Calculated properties

amorphous In-Ga mixed oxide with a molar In-to-Ga ratio of 1:5, O atom (bonded to 3 Ga at 1.84 to 1.95 Å) (the lower in coupling of 2 such), defect-free, quenched sample 7; LAK on r2SCAN geometries (remark: such values missed their lab check; a learned potential made the glass); nuclear quadrupole coupling constant C_Q of ¹⁷O 4.85 MHz
ruthenium at the Σ7 (111) twist boundary in face-centered cubic copper, one solute atom per 1.16 nm²; r2SCAN (remark: only its sign was checked against measurements); Rice-Wang ΔW$_{sep}$ per solute, most favorable free-surface site on either side of the fracture (< 0 embrittling) 0.09 eV; change in ideal work of separation per area, solute in its most stable free-surface site on either side 0.01 J m-2
α-cristobalite SiO$_2$(101) surface with 4.9 single silanol groups per nm², band of the antisymmetric deformation of CH3 bonded to Si (6 modes per cell) at the reacting site before the step O-SiMe3* + Al2Me6 → O-Al2Me5* + SiMe4 (earlier: SiMe3(NMe2) binds at O-H and loses NMe2 as HNMe2), 1.6 nm² cell; PBEsol (remark: not checked against measurements; rough, from few k-points); sum of the two in-plane components of the infrared intensity per cell 6.3 km/mol
thermal ALD cycle Pt(CH$_2$CHCH$_2$)$_2$ / purge / N$_2$H$_4$ / purge for Pt on Pt(111), doses: 10 Pa for 2 s then 100 Pa for 10 s, with 5 s purges; a mean-field microkinetic model on rev-vdW-DF2 (worse than guessing on published processes) (remark: this model missed its lab check; the precursor already loosens a ligand as it lands; the model has no sink for the precursor's carbon, so any that stays limits growth; self-limited growth, with solid C favoured; growth that counts as self-limited may still rise with the dose); net Pt gain per ALD cycle at a substrate temperature of 300 °C 8.4 atoms/nm²